crystal & system & functional & remark & result \\
\hline
aqueous-phase Si–F bond scission by water, assisted by H$_{3}$PO$_{4}$, in a Si(OSiH$_{3}$)$_{3}$–F cluster representing fluorinated SiO$_{2}$ & 1 M etchant, 3 more waters treated explicitly, associative channel & ωB97M-V/SMD//B3LYP-D4 & this method missed its lab check; the change with temperature is unreliable & Gibbs free energy of activation ΔG‡ at 80 °C for the greatest climb from the reactants or any previously reached minimum 83.8 kJ mol⁻¹; log10 of the reaction rate per bond in 1/s from the Eyring equation at 80 °C with 1 M etchant 0.5; Gibbs free energy of activation ΔG‡ at 160 °C for the greatest climb from the reactants or any previously reached minimum 101.8 kJ mol⁻¹; log10 of the reaction rate per bond in 1/s from the Eyring equation at 160 °C with 1 M etchant 0.7 \\
reaction of HF with Si(OH)$_{3}$–GeH$_{3}$ (model compound for SiGe) that cleaves the Si–Ge linkage in aqueous solution & 1 M etchant, 3 more waters treated explicitly, associative channel & ωB97M-V/SMD//B3LYP-D4 & this method missed its lab check; the change with temperature is unreliable; ωB97M-V's barriers for Ge and SiGe are far above those from measured etch rates & Gibbs free energy of activation ΔG‡ at 80 °C for the greatest climb from the reactants or any previously reached minimum 64.1 kJ mol⁻¹; log10 of the reaction rate per bond in 1/s from the Eyring equation at 80 °C with 1 M etchant 3.4 \\
aqueous cleavage of the Si-H bond of SiH-H on an edge of a ten-atom cage cut from silicon and capped with H, as on a (100) face (a cluster model of silicon) by OH⁻ & 1 M etchant, 3 more waters treated explicitly, associative channel & ωB97M-V/SMD//B3LYP-D4 & this method missed its lab check; the change with temperature is unreliable & Gibbs free energy of activation ΔG‡ at 80 °C for the greatest climb from the reactants or any previously reached minimum 75.8 kJ mol⁻¹; log10 of the reaction rate per bond in 1/s from the Eyring equation at 80 °C with 1 M etchant 1.7 \\
aqueous-phase Si–F bond scission by water, assisted by NH$_{3}$, in a Si(OSiH$_{3}$)$_{3}$–F cluster representing fluorinated SiO$_{2}$ & 1 M etchant, 3 more waters treated explicitly, associative channel & ωB97M-V/SMD//B3LYP-D4 & this method missed its lab check; the change with temperature is unreliable & Gibbs free energy of activation ΔG‡ at 80 °C for the greatest climb from the reactants or any previously reached minimum 59.8 kJ mol⁻¹; log10 of the reaction rate per bond in 1/s from the Eyring equation at 80 °C with 1 M etchant 4.0 \\
the aqueous cleavage of the Si-P bond of SiH2(OH)-PH2 (a cluster model of phosphorus-doped silicon) by F⁻ & 3 further explicit waters, etchant at 1 mol/L, associative path & ωB97M-V/SMD//B3LYP-D4 & this method missed its lab check; the change with temperature is unreliable & Gibbs free energy of activation ΔG‡ at 80 °C for the greatest climb from the reactants or any previously reached minimum 51.1 kJ mol⁻¹; log10 of the reaction rate per bond in 1/s from the Eyring equation at 80 °C with 1 M etchant 5.3 \\
aqueous-phase Al–N bond scission by HF + H$_{3}$O⁺ in the AlN model cluster Al(OH)$_{2}$(H$_{2}$O)-NHAl(OH)$_{2}$(H$_{2}$O) & explicit solvation by 3 extra waters, 1 molar etchant in preassociated form, bond from metal to entering group formed first & ωB97M-V/SMD//B3LYP-D4 & this method missed its lab check; the change with temperature is unreliable; the metal has fewer neighbors than in many solids, so may react far more easily than its film; the metal may hold too few waters; ωB97M-V's barriers on metals are below measured ones; forms with a further bridge, which can be much lower, were left out & Gibbs free energy of activation ΔG‡ at 80 °C for the greatest climb from the reactants or any previously reached minimum 77.6 kJ mol⁻¹; per-bond log10 TST rate (rate in s⁻¹) for 1 M preassociated etchant at T = 80 °C 1.4 \\
aqueous reaction of the HF$_{2}$⁻ ion with B(OH)$_{2}$-OSi(OH)$_{3}$ (a model cluster for borosilicate glass) that breaks the B–O bond & 1 M etchant, 3 more waters treated explicitly, associative channel & ωB97M-V/SMD//B3LYP-D4 & this method missed its lab check; the change with temperature is unreliable; a lower path may exist & Gibbs free energy of activation ΔG‡ at 80 °C for the greatest climb from the reactants or any previously reached minimum 44.3 kJ mol⁻¹; log10 of the reaction rate per bond in 1/s from the Eyring equation at 80 °C with 1 M etchant 6.3 \\
breaking of the Si-C bond in a cluster model of SiC or SiCO, SiF$_{3}$-CH$_{2}$SiH$_{3}$, through acid hydrolysis with H$_{3}$O⁺ in water & 1 M etchant, 3 more waters treated explicitly, associative channel & ωB97M-V/SMD//B3LYP-D4 & this method missed its lab check; the change with temperature is unreliable; probably too high, as the hydronium must stay beside the bond & Gibbs free energy of activation ΔG‡ at 80 °C for the greatest climb from the reactants or any previously reached minimum 194.1 kJ mol⁻¹; log10 of the reaction rate per bond in 1/s from the Eyring equation at 80 °C with 1 M etchant -15.8; Gibbs free energy of activation ΔG‡ at 160 °C for the greatest climb from the reactants or any previously reached minimum 211.5 kJ mol⁻¹; log10 of the reaction rate per bond in 1/s from the Eyring equation at 160 °C with 1 M etchant -12.5 \\